First-principles data

## non-crystalline InGaZnO4 formed by cooling at 270 kelvin per picosecond, O atom (bonded to 1 In and 2 Ga; 2.75 Å from the defect) at an O vacancy (charge 0; the missing O was bonded to 2 In and 1 Zn; nearest metals Zn at 1.7 Å, In at 1.8 Å, In at 2.3 Å, Ga at 3.2 Å and Ga at 3.2 Å)
HSE06 on r2SCAN geometries results
remark: such values missed their lab check; a learned potential made the glass; the sign means little, as η is near 1
¹⁷O NMR quadrupolar coupling parameter C_Q: 4.79 MHz